## wurtzite aluminum nitride, B_{Al}-B_{Al} pair, charge -1, spin 1/2, about C1 symmetry, nucleus: Al with 4 N at 1.89 to 1.92 Å, 3.1 Å from the atom with the most spin
HSE results
remark: this charge is never the stable one
quadrupole coupling eQVzz/h of ²⁷Al: 2.18 MHz
field-gradient asymmetry η: 0.89
net spin on the atom (in its Voronoi cell): 0.014 electrons
net s spin on the atom (in its PAW sphere): 0.003 electrons
net p spin on the atom (in its PAW sphere): 0.003 electrons
net d spin on the atom (in its PAW sphere): 0.002 electrons